Computed values

HfS2 (P-3m1) with P on 1.04% of the S sites (3.1×10²⁰ cm⁻³), ordered uncharged dopants in a bulk layered crystal, r2SCAN+rVV10-optimized lattice of the undoped material, spin-orbit effects ignored by LAK on r2SCAN+rVV10 geometries (remark: not checked against measurements) => calculated mean energy of the minority-spin P p level in the gap relative to the VBM 0.65 eV, calculated onset of the minority-spin P p-derived gap state above the VBM 0.63 eV, calculated highest energy of the minority-spin P p-like gap state above the top of the valence band 0.67 eV, occupancy of the minority-spin P p-like gap state 0.0 %, P site projection of the spin-minority P p-derived gap state 35 %